{"compound": "amorphous InGaZnO₄", "system": "O atom (bonded to 1 In and 2 Ga; 2.89 Å from the defect) at an O vacancy (charge +2; the missing O was bonded to 3 In and 1 Ga; nearest metals In at 2.2 Å, Ga at 2.2 Å, In at 2.4 Å, In at 2.9 Å and Zn at 3.5 Å)", "method": "LAK on r2SCAN geometries", "remark": "such values missed their lab check; a learned potential made the glass", "¹⁷O quadrupolar coupling constant C_Q [MHz]": 6.21}